First-principles data

According to PBEsol on HSE06 geometries, N on O's site next to interstitial Cu in alpha-quartz SiO2 [P3221] (charge +2, spin 1, about C1 symmetry, nucleus: O with 2 Si at 1.63 to 1.67 Å, 3.46 Å from the atom with the most spin) (remark: the sign means little, as η is near 1) has a quadrupolar coupling constant χ of oxygen-17 of -4.42 MHz.

According to r2SCAN on HSE06 geometries, the Y_Hf–Va_O pair in monoclinic hafnium oxide (charge 0, spin 1/2, on the O site with 3 Hf at a mean 2.08 Å, about C1 symmetry, nucleus: O with 3 Hf at 2.05 to 2.11 Å, 2.11 Å from the atom with the most spin) (remark: the sign means little, as η is near 1) has a quadrupolar coupling constant χ of oxygen-17 of 1.17 MHz.